Within r²SCAN+rVV10, the reaction Al* + 3 F* + DME(g) → Al vacancy + AlF3(DME)(g) (DME = 1,2-dimethoxyethane) at a top Al atom (originally bonded to 3 O and 3 F) on surface-fluorinated α-Al2O3(0001), 15.3 F nm⁻² (periodic surface cell, 1.37 nm² in area) (remark: not checked against measurements) is found to have a total reaction energy per atom removed of 3.09 eV.